Simulation summary

## monoclinic AlGaSTe2 (Cc)
hybrid DFT (HSE06) results
remark: doubtful: it includes the strain energy of another functional's geometry
ΔH_mix relative to Ga2STe2 (Imm2) and Al2STe2 (Imm2): 1.632 meV/atom